Task: estimate the DD-r²SCAN result for interstitial Ru in α-Al2O3 (R-3c) (net spin 1 μB at charge +3 and 0 μB at charge +2, in a metastable form at charge +3) (remark: such values missed their lab check).
Answer: spectral width of the emission at T = 0 K (e⁻ capture, initial q = +3) 0.77 eV and 0 K emission peak width (FWHM) for capture of a VBM hole by the +2 charge state 0.75 eV

Task: estimate the DFT (PBEsol) result for the band of the bend of OH bonded to two Hf (the 3rd highest in wavenumber of 5 such; one mode per cell) at the reacting site after the step O-H* + HfI4 → O-HfI3* + HI on hydroxylated monoclinic HfO2(-111) with terminal and bridging OH densities of 2.3 and 2.3 nm⁻² respectively (computational cell 1.3 nm² in area) (remark: not checked against measurements; the product may have lower forms; rough, from few k-points).
Answer: total in-plane IR intensity per cell (both components added) 150 km/mol

Task: estimate the rev-vdW-DF2 result for As in place of one Al atom 4.0 Å below the Al-terminated Al3Ta(110) surface.
Answer: z(As) − z(top atoms of clean surface) -3.97 Å, As offset from the lattice site 0.01 Å, shortest d(As–Ta) 2.59 Å, shortest d(As–Al) 2.91 Å, Bader effective charge of As -1.12 e and largest host-lattice atomic displacement u_max 0.13 Å

Q: What does scalar-relativistic r²SCAN give for an isolated neutral Cr–As atom pair (energies in the center-of-mass system, classical scattering by the repulsive branch of the lowest state identified) (remark: not checked against measurements)?
A: The momentum-transfer cross section at 100 eV is 3.75 Å², the momentum-transfer cross section at 300 eV is 2.30 Å², the momentum-transfer cross section at 1000 eV is 1.17 Å² and the momentum-transfer cross section at 3000 eV is 0.590 Å².

Q: What does rev-vdW-DF2//r²SCAN+rVV10 give for the reaction Ge2H6(g) → GeH3* + GeH3* (dissociative adsorption; the two halves go to facing atoms of two dimer rows) at whichever two nearby dimer atoms give the lowest path (bare Si and bare Si) on clean Ge(001)-2×1, with its top layer of Si (2.56 nm² cell) (remark: not checked against measurements; a state with two lone dangling bonds may have a lower, spin-polarized form)?
A: The overall reaction energy, from the separated reactants to the product is -1.81 eV.

Q: What does HSE06 on r²SCAN geometries give for an O atom (bonded to 1 In, 1 Ga and 1 Zn at 1.80 to 2.07 Å) in amorphous InGaZnO4 (defect-free, quenched sample 8) (remark: such values missed their lab check; a learned potential made the glass)?
A: The oxygen-17 quadrupolar coupling C_Q is 5.67 MHz.

Task: estimate the detailed balance with unit sticking on optB88-vdW//rev-vdW-DF2 result for Ru(acac)3 on Ru(10-11) (acac: acetylacetonate) (remark: the same calculation in rev-vdW-DF2 missed its lab check on binding energies; close to its periodic image, so may depend on the cell's size).
Answer: log10 of the rate constant for desorption in s⁻¹ at 200 °C -33.7, log10 of the rate constant for desorption in s⁻¹ at 300 °C -23.6 and log10 of the rate constant for desorption in s⁻¹ at 400 °C -16.5

Task: estimate the r²SCAN+rVV10 result for MoF6 adsorbed on Ge(100)-(2×1), with one Cl on each dimer atom (coverage 0.78 per nm², intact) (remark: not checked against measurements; the gap nearly closes, so it's sensitive to the cell and method).
Answer: adsorption energy E_ads (negative = exothermic) -0.31 eV

Q: What does ωB97M-V//ωB97X-D3(BJ) give for gaseous SH(NEt2) (name: (diethylamido)hydridosulfur)?
A: The ΔE_relax (cation, neutral geometry → cation geometry) is -1.35 eV.

Q: What does r2SCAN meta-GGA give for an O atom (bonded to 2 In and 1 Ga; 3.45 Å from the defect) at an O vacancy (charge 0; the missing O was bonded to 4 In; nearest metals In at 1.7 Å, In at 1.9 Å, In at 2.4 Å, In at 2.7 Å and In at 3.6 Å) in amorphous In-Ga-Zn oxide (In:Ga:Zn = 2:1:1) (remark: such values missed their lab check; a learned potential made the glass)?
A: The oxygen-17 quadrupolar coupling C_Q is 4.69 MHz and the EFG asymmetry parameter η is 0.43.

Task: estimate the LAK + Landauer transport result for Σ3 (112)[1-10] symmetric tilt grain boundary of CsCl-structured NiAl with substitutional Mo on Ni sites (boundary loaded with 1.24 solute atoms per nm²) (remark: the same calculation in r2SCAN missed its lab check on pure metals' clean boundaries; may not be converged).
Answer: added area-specific resistance vs. the undoped boundary 0.331 fΩ m², areal resistance 0.637 fΩ m², average electron reflection coefficient 40.0 % and Landauer conductance per unit cross-sectional area 0.6270 ×10¹⁵ S/m²

Q: What does DFT (PBEsol) give for Mg2Pb (Pnma) (r2SCAN-optimized geometry with lattice parameters b < a < c)?
A: The ballistic-limit conductance per cross-sectional area, current crossing the (001) plane is 0.274 ×10¹⁵ S/m², the ballistic-limit conductance per cross-sectional area, current crossing the (100) plane is 0.313 ×10¹⁵ S/m², the ballistic-limit conductance per cross-sectional area, current crossing the (010) plane is 0.341 ×10¹⁵ S/m², the ballistic-limit conductance per cross-sectional area, current crossing the (110) plane is 0.346 ×10¹⁵ S/m², the ballistic-limit conductance per cross-sectional area, current crossing the (101) plane is 0.304 ×10¹⁵ S/m² and the ballistic-limit conductance per cross-sectional area, current crossing the (011) plane is 0.339 ×10¹⁵ S/m².

Q: What does DD-PBE0 on HSE06 geometries give for a Ga_In-Va_In pair in bixbyite In2O3 (charge 0, spin 1/2, on the In site with 6 O at a mean 2.19 Å and the In site with 6 O at a mean 2.19 Å, about C1 symmetry, nucleus: O with 1 O at 1.31 Å and 2 In at 2.44 to 2.47 Å, 1.31 Å from the atom with the most spin)?
A: The ¹⁷O isotropic hyperfine coupling constant is -45.7 MHz, the ¹⁷O anisotropic HFCC A_aniso (A∥ = A_iso + 2A_aniso) is -81.3 MHz and the atomic spin population (Voronoi partitioning) is 0.462 electrons.

Task: estimate the HSE06 on r²SCAN+rVV10 geometries result for an isolated slab with 6 metal-atom layers built from bulk ferroelectric Pca21 Hf0.5Zr0.5O2 in the (001) orientation (P along c, Hf and Zr ordered on alternate planes, adsorption of 1 × (Cl⁻ on the positive side, H⁺ on the negative side) per 26 Å²) (remark: not checked against measurements; sensitive to the arrangement of H; the k-mesh can miss a band edge).
Answer: ionization potential of the positively poled surface 7.55 eV, ionisation potential at the negatively polarised face 7.09 eV, electron affinity (positive polarization face) 2.91 eV, electron affinity (negative polarization face) 2.45 eV and calculated VBM–CBM gap (counting any surface states) 4.65 eV

Q: What does ωB97M-V//r²SCAN+rVV10 give for AlMe3 adsorbed on the bare (10-10) surface of AlN (undissociated, 1.08 molecules/nm²) (remark: not checked against measurements; counts from the monomer, though the vapour can be largely dimers; at best metastable, as a reacted form is lower in r2SCAN+rVV10)?
A: The adsorption energy E_ads (negative = exothermic) is -3.05 eV.

Task: estimate the r²SCAN + T-matrix and Boltzmann transport result for H on C's site in C (Fd-3m) (charge -1, 2 unpaired electrons, H relaxed off the site, no free-carrier scattering) (remark: this method missed its lab check on dopants that give free carriers; leaves out scattering by the defect's spin or reorientation).
Answer: critical defect density nc for a 10% loss of lattice thermal conductivity (LTC) at room temperature 2.4e+18 per cm³ and critical defect density nc for a 50% loss of lattice thermal conductivity (LTC) at room temperature 3.4e+19 per cm³

Task: estimate the r²SCAN+rVV10 result for rutile TiO2–GeO2 with (100) superlattice ordering (2 and 2 cation planes in turn, stress-free, space group Pmn21, the ideal rutile cell's axes) (remark: not checked against measurements).
Answer: unit-cell edge length a 4.507 Å, b 4.497 Å, c-axis length 2.908 Å and volume per formula unit 29.47 Å^3

Task: estimate the scalar-relativistic r²SCAN result for an isolated neutral He–Ge atom pair (lowest-energy state found, zero impact parameter, as a function of c.m. collision energy) (remark: not checked against measurements).
Answer: minimum approach distance at an energy of 1000 eV 0.2293 Å and minimum approach distance at an energy of 3000 eV 0.1299 Å

Q: What does r²SCAN+rVV10 give for Sc-doped wurtzite AlN with Sc on 33.3% of cation sites, filling adjacent (0001) planes one after another (fully relaxed Al32Sc16N48 supercell, single-domain)?
A: The piezo coefficient d33 is 9.6 pm/V, the piezo coefficient d31 is -4.0 pm/V, the piezo coefficient d15 is -5.6 pm/V and the d33,f (clamped film, along c) is 5.95 pm/V.

Task: estimate the binary-encounter-Bethe (BEB) theory on Hartree-Fock orbitals with an ωB97M-V threshold result for gaseous SnH3Cl (name: chlorotrihydridotin) (remark: not checked against measurements).
Answer: total EI cross section (100 eV) 7.83 Å², total EI cross section (200 eV) 5.81 Å², total EI cross section (500 eV) 3.23 Å² and total EI cross section (1000 eV) 1.91 Å²

Task: estimate the r²SCAN+rVV10 result for w-AlN:In with In at 4.17% of cation sites (no applied stress, one SQS realization with cell contents Al46In2N48).
Answer: static dielectric tensor component ε11 = ε22 at constant strain (3 ∥ c) 7.91 and ε∥(0) for E ∥ c at fixed strain 9.30

Q: What does DFT-LDA give for Ti-alloyed polar Pca2₁ Hf0.5Zr0.5O2 with Ti on 9.38% of cation sites (zero stress, one Zr15Hf14Ti3O64 SQS supercell, coherent switching, oxygen moving across the cation planes, Pbcm pathway) (remark: the same calculation in r2SCAN+rVV10 missed its lab check; real films switch at far lower fields)?
A: The intrinsic switching field from the maximum slope of the energy path, forward is 15.2 MV/cm and the backward-switching intrinsic Ec, from the steepest gradient of the energy–polarization path is 15.2 MV/cm.

Task: estimate the r²SCAN+rVV10 result for Ni cluster with 6 atoms on Co(0001) (not reacted with the substrate) (remark: this method missed its lab check).
Answer: energy of the heaped or upright form less the flat-lying form 1.38 eV

Task: estimate the RPBE + Boltzmann transport with electron-phonon scattering result for CsCl-type LiPd (remark: the same calculation in r2SCAN missed its lab check on Hall coefficients for a constant mean free path).
Answer: ordinary Hall coefficient R0 in the weak-field limit at 295 K (negative for electron-like carriers) -1.23 ×10⁻¹⁰ m³/C and Hall mobility limited by electron-phonon scattering at T = 295 K 40 cm² V⁻¹ s⁻¹

Q: What does r²SCAN-D4//ωB97X-D3(BJ) give for gaseous Te(NH2) (name: amidotellurium) (remark: not checked against measurements)?
A: The vertical ionization potential is 8.12 eV, the electron affinity at the fixed neutral geometry is 1.09 eV, the electron affinity (adiabatic) is 1.50 eV and the vertical electron detachment energy of the anion is 1.58 eV.

Task: estimate the rev-vdW-DF2//r²SCAN+rVV10 result for the reaction I* + H* → HI(g) (recombinative desorption) at two top atoms that surface each other across a trough (Si-I and Si-H) on H/Si(110) surface, H-covered everywhere but the reaction site (slab model with a 1.25 nm² lateral cell) (remark: not checked against measurements).
Answer: overall reaction energy, products separated 3.11 eV

Q: What does vdW-DF2 give for benzotriazole adsorbed on bare NiSi(010), in the setting Pnma, whose b is the shortest axis (coverage 0.89 per nm², intact) (remark: not checked against measurements; the thin slab distorts; the surface is metastable, as it has a lower form)?
A: The adsorption energy E_ads (negative = exothermic) is -0.85 eV.

Q: What does PBE0-D3(BJ)//ωB97X-D3(BJ) give for the gas-phase dissociative electron attachment e⁻ + SnCl4(NMe3) → SnCl3(NMe3) + Cl⁻ (remark: not checked against measurements)?
A: The 0 K thermochemical limit for the reaction is -0.26 eV.

Task: estimate the r²SCAN+rVV10//rev-vdW-DF2 result for the reaction MoH2(cyclo[CCHCHCHCH])(Cp)* → MoH2(Cp)* + cyclo[CCHCHCHCH]* on Si-terminated tetragonal MoSi2(112) (remark: the same calculation in rev-vdW-DF2 missed its lab check; the barrier may be far too high, as the path may not begin at the reactant's lowest pose; an earlier saddle may be higher; no saddle, and the path may rise further).
Answer: peak energy of the proposed reaction pathway with respect to the adsorbed reactant 1.03 eV

Task: estimate the r²SCAN with HSE06 band edges result for interstitial Al in ferroelectric LiTaO3 (R3c) (remark: a lower state may be missing; the guest may have taken a host atom's site; such peaks were too low in GaN).
Answer: emission peak energy for radiative hole capture in charge state +2 4.09 eV

Q: What does vdW-DF2 give for SF4 adsorbed on the bare (111) facet of Ir (coverage 0.98 per nm², reacted: split into SF3 (on Ir) and F (on Ir), 1 S-F bond opened) (remark: the same calculation in r2SCAN+rVV10 missed its lab check; other products may be lower)?
A: The adsorption energy of the reacted state relative to the gas-phase molecule (negative if exothermic) is -0.58 eV.

Q: What does harmonic transition-state theory on RPBE//rev-vdW-DF2 give for the reaction Mo(PhEt)2* + O* → Mo(cyclo[C(CHCH3)CHCHCHCHCH])(PhEt)* + OH* on Mo(321) (PhEt: ethylbenzene) (remark: the barrier may be too low, as DFT didn't follow the whole path)?
A: The log10 of the forward reaction rate per site in s⁻¹ at unit coverages and 200 °C is -4.7, the log10 of the forward reaction rate per site in s⁻¹ at unit coverages and 300 °C is -1.7 and the log10 of the forward reaction rate per site in s⁻¹ at unit coverages and 400 °C is 0.5.